Computed values

Within r2SCAN+rVV10, Na<sub>3</sub>TaSeS<sub>3</sub> [#161] is found to have a d<sub>h</sub> of 6.8 pC/N, a lowest eigenvalue of the piezoelectric strain tensor d<sub>3jk</sub> (field along polar axis 3) of -8.6 pC/N, a maximum shear-mode piezoelectric charge coefficient of 26.3 pC/N and a largest squared coupling factor of the thickness-shear mode of 6.4 %.
K2HgZn2GeTe6 [C2/c] was studied in HSE06, where its computed VBM–CBM gap equals 0.95 eV.
Within r2SCAN, CsB<sub>12</sub>N<sub>12</sub>(N<sub>3</sub>) [#1] is found to have a net magnetization of 0.00 Bohr magnetons per atom.
LaYGa<sub>2</sub>O<sub>6</sub> [#31] was studied in r2SCAN, where its cell volume per atom equals 11.4 Å³ per atom.
Within r2SCAN, with a core hole, PtAg3 [Pm-3m] (element: Pt) is found to have an average Pt 4f7/2 core-electron binding energy (CEBE) in the core-hole approach of 70.45 eV and a span of 4f7/2 XPS binding energies over all platinum sites of 0.00 eV.
Within r2SCAN, ScRu2Al [Fm-3m] is found to have a formation energy of -0.60 eV/atom.
ZnAlON [Pmc21] was studied in HSE06, where its κ<sub>ph</sub> at room temperature along the most thermally conductive direction, from the BTE at the HSE06 level equals 29.89 W/(m K).
Within HSE06, NaCu<sub>3</sub>TiSe<sub>4</sub> [#215] is found to have a computed smallest valence-to-conduction band separation at the same k-point of 2.80 eV, a mass density of 4.65 g/cc and a formation energy with respect to competing phases of -20 meV per atom.
the TlGdTi<sub>2</sub>O<sub>6</sub> (001) surface [#31] was studied in r2SCAN (remark: may be polar), where its E<sub>surf</sub> equals 0.90 J m-2.
ZrSnO3 [R-3] was studied in HSE06, where its computed smallest valence-to-conduction band separation at the same k-point equals 4.28 eV, its mass density equals 4.36 g/cc and its formation energy with respect to competing phases equals 114 meV per atom.
Within MPB, on r2SCAN+rVV10 with the gap of G0W0 from r2SCAN, NaSiB6 [Cmce] (gap: G0W0) is found to have a min. wavelength for anomalous dispersion (negative β<sub>2</sub>) in a waveguide of 545 nm.
Within r2SCAN, La<sub>5</sub>Ru<sub>4</sub>P<sub>4</sub>O<sub>6</sub> [#139] is found to have a mass density of 6.56 g/cc, a formation energy with respect to competing phases of 49 meV per atom, an atomization energy per atom of 6.40 eV/atom and a DOS(E<sub>F</sub>) of 0.23 per eV per atom.